{"compound": "ordered Sr0.5Ca0.5TiO3", "space_group": "I-42m, tetragonal", "method": "WC", "remark": "doubtful", "electron effective mass [m_e]": 0.81}